Simulation summary

Ru6Cu2IrCo6 (space group Cm) (+1.6% uniaxial strain along [001], other dimensions held) was studied in DFT (PBEsol) (remark: not the ground state; doubtful: two programs disagree under PBEsol), where its net moment equals 0.48 μB/atom.